Calculated properties

crystal	symmetry	case	theory	q_Bader(Al) for one atom 1.3 Å from the defect center [e]	q_Bader(Al) for one atom 2.1 Å from the defect center [e]	average Bader charge of 2 Al atoms 2.7 Å from the defect center [e]	average Bader charge of 2 Al atoms 3.0 Å from the defect center [e]	q_Bader(Al) for one atom 3.7 Å from the defect center [e]	average Bader charge of 2 N atoms 3.9 Å from the defect center [e]
wurtzite aluminium nitride	P63mc, hexagonal	(C_N + S_N) complex, defect charge of 0	r2SCAN	2.34	2.37	2.38	2.37	2.38	-2.40